Computed values

Within r2SCAN, Ta3In5 (Im-3m) (remark: doubtful: it includes the strain energy of another functional's geometry) is found to have an energy of mixing from Ta and In in the Im-3m structure of 426.0 meV/atom.